First-principles data

| formula | space group | functional | remark | result |
|---|---|---|---|---|
| silver aluminum telluride (AgAlTe2) | No. 115 | SG4 | - | hole eff. mass (directional harmonic avg.) 0.205 m0; shear modulus (VRH average) 15.19 GPa; Young's modulus E in the Hill approximation 41.41 GPa; c11 75.97 GPa; c12 30.30 GPa |
| ZnLi2GeTe4 | No. 82 | DFT-PBEsol | - | hole eff. mass (directional harmonic avg.) 0.307 m0; shear modulus (VRH average) 11.49 GPa; Young's modulus E in the Hill approximation 30.47 GPa; c11 39.43 GPa; c12 20.85 GPa |
| Ba3GeS5 | P-43m | DFT-r2SCAN | - | hole eff. mass (directional harmonic avg.) 1.014 m0; Γ-point frequency of the computational cell's topmost phonon branch 388.5 cm^-1 |
| Na4H2O2BrCl | No. 6 | DFT (LDA) | doubtful | hole eff. mass (directional harmonic avg.) 1.067 m0 |
| radium bismuth oxide (RaBi2O6) | No. 162 | DFT (LDA) | doubtful | hole eff. mass (directional harmonic avg.) 1.923 m0 |
| InTlYCsI6 | No. 146 | DFT-PBEsol | - | hole eff. mass (directional harmonic avg.) 0.761 m0; shear modulus (VRH average) 2.06 GPa; Young's modulus E in the Hill approximation 5.82 GPa; c11 14.69 GPa; c12 12.88 GPa; c13 9.27 GPa |
| rubidium calcium cadmium telluride (Rb2CaCd2Te4) | No. 12 | DFT-r2SCAN | - | hole eff. mass (directional harmonic avg.) 0.577 m0 |
| Ag2PbSiS2Se2 | C2 | DFT (LDA) | - | hole eff. mass (directional harmonic avg.) 0.540 m0 |
| AsSe4SF | P1 | DFT (LDA) | - | hole eff. mass (directional harmonic avg.) 0.657 m0 |
| BaAg2SiS3Se | P1 | DFT-PBEsol | - | hole eff. mass (directional harmonic avg.) 0.377 m0; shear modulus (VRH average) 17.87 GPa; Young's modulus E in the Hill approximation 47.43 GPa; Poisson's ratio (Hill) 0.327; longitudinal sound speed in the polycrystalline material 3.717 km s⁻¹ |
| lithium tantalum telluride (LiTaTe2) | No. 194 | LAK | - | hole eff. mass (directional harmonic avg.) 0.808 m0 |
| PoSe2 | No. 12 | r²SCAN+D3(BJ) | doubtful | hole eff. mass (directional harmonic avg.) 0.184 m0 |
| InYCO | No. 166 | DFT-r2SCAN | - | hole eff. mass (directional harmonic avg.) 0.272 m0 |
| scandium yttrium nitride (ScYN2) | No. 59 | DFT-r2SCAN | - | hole eff. mass (directional harmonic avg.) 0.369 m0 |
| K2TeCl4I2 | No. 87 | LAK | - | hole eff. mass (directional harmonic avg.) 1.489 m0 |
| Cd3MgSeS3 | No. 38 | DFT-r2SCAN | - | hole eff. mass (directional harmonic avg.) 0.398 m0; Γ-point frequency of the computational cell's topmost phonon branch 309.2 cm^-1 |